Simulation summary

With PBEsol, we obtain for Pt2GeSi in Pmc21 a formation energy of -0.6 eV per atom. With PBE, we obtain for orthorhombic NiAgW2 in Pmmm a formation energy of 0.5 eV per atom. Calculations on tetragonal SnPbO2Te in I4mm with PBEsol yield a formation energy of -0.9 eV per atom. Calculations on monoclinic ordered InTe0.25Se0.5S0.25 in Cm with PET-OMat-S (machine-learned potential) yield a formation energy of -0.4 eV per atom. With PBE, we obtain for monoclinic SnSi2Ge3 in Cm (Cm-ordered) a formation energy of 0.1 eV per atom. Calculations on tetragonal AlSc2Y2N5 in I4/mmm with PBE yield a formation energy of -1.6 eV per atom. With LDA, we obtain for hexagonal BeHgS2 in P63mc a formation energy of -0.5 eV per atom. Calculations on trigonal PtSn4Te10 in P-3m1 with rev-vdW-DF2 yield a formation energy of -0.2 eV per atom. Calculations on tetragonal ScAsO4 in I-4 with PBEsol yield a formation energy of -2.2 eV per atom. Calculations on monoclinic ZrCe3O8 in C2/m with MACE-MPA-0+D3(BJ) (machine-learned potential) yield a formation energy of -3.6 eV per atom. With PBEsol, we obtain for trigonal FeLi2O2 in P-3m1 a formation energy of -1.5 eV per atom. Calculations on rhombohedral GaAlO3 in R-3 with PBEsol (remark: doubtful: it includes the strain energy of another functional's geometry) yield a formation energy of -2.5 eV per atom. Calculations on orthorhombic Nb2ScKO6 in Amm2 with r²SCAN (remark: doubtful: it includes the strain energy of another functional's geometry) yield a formation energy of -2.8 eV per atom. Calculations on orthorhombic ordered Mg0.5Zn0.5F2 in Cmmm with r²SCAN (remark: doubtful: it includes the strain energy of another functional's geometry) yield a formation energy of -3.2 eV per atom. With SevenNet-l3i5 (machine-learned potential), we obtain for rhombohedral ordered PbZr0.5Hf0.5O3 in R3m a formation energy of -2.5 eV per atom. With PBE, we obtain for trigonal BAlAsBi in P3m1 a formation energy of 0.2 eV per atom. With PBE, we obtain for orthorhombic VLaO3 in Imma (remark: doubtful: it includes the strain energy of another functional's geometry) a formation energy of -2.9 eV per atom. With SCAN, we obtain for monoclinic ordered Sn0.25Ge0.75O2 in C2/m (remark: doubtful: it includes the strain energy of another functional's geometry) a formation energy of -1.8 eV per atom. Calculations on tetragonal YLaP2 in P4/mmm with PBEsol yield a formation energy of -1.6 eV per atom. With rSCAN, we obtain for B2NP in R3m (remark: doubtful: it includes the strain energy of another functional's geometry) a formation energy of -0.3 eV per atom. With PBE+U, we obtain for GdMn3Pb2 in P6/mmm a formation energy of 0.3 eV per atom. With PBEsol, we obtain for defect chalcopyrite Ga2HgS4 a formation energy of -0.6 eV per atom. Calculations on tetragonal Al2MoRh in P4/mmm with WC (remark: doubtful: it includes the strain energy of another functional's geometry) yield a formation energy of -0.5 eV per atom. Calculations on monoclinic ordered CdSe0.4Te0.6 in C2/m with r²SCAN yield a formation energy of -0.5 eV per atom.